PBEsol+D3 gives rhombohedral AuSr2P [R-3m] (remark: doubtful: it relaxed to a cell whose proportions differ from the given one's by over 8%) an elastic stiffness c33 of 26.05 GPa, an elastic stiffness c44 of 35.71 GPa, a Poisson's ratio (Hill) of 0.274, a longitudinal sound velocity v_l (polycrystalline) of 2.865 km s⁻¹, a speed of sound (shear waves, polycrystal) of 1.599 km s⁻¹ and a Debye temperature Θ_D from the average sound velocity of 172.2 K.

HSE06 gives tetragonal SnZnAg2S4 [I-42m] ((001)-plane biaxial strain: +1.5%) (remark: without LO-TO splitting) a maximum zone-center phonon frequency (no LO-TO splitting) of 336 cm^-1.

PBEsol predicts that ScRuCo2C [P4/mmm] has a net magnetization of 0.2 μB per atom.

MEAM (force field) predicts that fcc Ag (-2% strain applied along the [110] axis) has an energy difference ΔE with respect to the unstrained lattice of 2.251 meV atom⁻¹ and a stress along the uniaxial loading direction (positive for tension) of -2.257 GPa.

PET-OMAD-S (machine-learned potential) gives orthorhombic In3PAsSb [C2221] an E_form of -0.1 eV/atom.

PET-OMAD-S (machine-learned potential) gives monoclinic SnCu5 [C2] an E_form of 0.0 eV/atom.

PET-OMat-S (machine-learned potential) predicts that cubic Ag3CrSe4 [P-43m] has a mean atomic volume of 31 Å³ per atom.

r2SCAN predicts that NiAuAl2 [P3m1] has a computed electronic band gap of 0.0 eV.

PET-OMAD-S (machine-learned potential) predicts that rhombohedral ordered MgS0.5Se0.5 [R-3m] (remark: without LO-TO splitting) has a maximum zone-center phonon frequency (no LO-TO splitting) of 338 cm^-1.

HSE06 gives rhombohedral Ra4SbP3H4 [R3m] a m_e* of 0.50 m_0.

M08-HX gives CdAlAsTe [R3m] a computed electronic band gap of 3.6 eV.

OFR2 predicts that cubic SnLa3O [Pm-3m] ((001)-plane biaxial strain: +0.8%) has a density of states N(E) averaged over approximately E_F ± 0.2 eV of 0.962 states/eV per atom, an energy difference ΔE with respect to the unstrained lattice of 1.525 meV atom⁻¹ and a mean biaxial stress (tension positive) of 1.272 GPa.

r2SCAN gives orthorhombic Cd7S3Te4 [Imm2] a mean atomic volume of 31 Å³ per atom.

PBEsol predicts that Cd3Zn5S8 [P3m1] has a mean atomic volume of 21 Å³ per atom.

HSE06 gives trigonal SrGeTeO6 [P312] (constrained to the SrSnTeO6 lattice) a computed smallest valence-to-conduction band gap at the same k-point of 4.187 eV.

DD-r2SCANH predicts that rhombohedral In4Ba3O9 [R-3] has a computed electronic band gap of 4.1 eV.

r2SCAN predicts that orthorhombic SrPbBa2O4 [Cmmm] has a mean atomic volume of 19 Å³ per atom.

SOGGA gives rhombohedral Cu2RhBa2 [R-3m] a mean atomic volume of 30 Å³ per atom.

r2SCAN gives NbIr [P4/mmm] (-0.5% uniaxial strain along [100]) a minimum optical phonon frequency ω_min at the Γ point (imaginary modes negative) of 147.3 cm^-1.

r2SCAN predicts that La2O [P4/mmm] has an E_form of -2.0 eV/atom.

G0W0+BSE predicts that rhombohedral ordered Ga0.25Al0.75N [R3m] has a real part of the complex refractive index at 589 nm with excitonic effects of 2.234.

PBEsol gives Zr2VTiSi4 [Pm] an E_form of -0.8 eV/atom.

PBEsol predicts that FeAsSiO [P4mm] (remark: not the ground state) has a compression modulus of 71 GPa.

HSE06 predicts that monoclinic Sn2Se5 [C2/m] has a computed electronic band gap of 1.4 eV.